DFT results

formula & case & method & distance from the oxygen atom to its nearest tungsten neighbor [Å] \\
\hline
substitutional O on one Si site 4.4 Å below the Si-terminated (112) surface of tetragonal WSi$_{2}$ & O moves off-site on relaxation & rev-vdW-DF2 & 2.21 \\